DFT results

gaseous MoCp⁻, septet, anion of: (cyclopentadienyl)molybdenum
functional: ωB97M-V//ωB97X-D3(BJ)
remark: the singlet is spin-contaminated, so the true gap may differ much
electronic energy of the singlet relative to the septet: 0.73 eV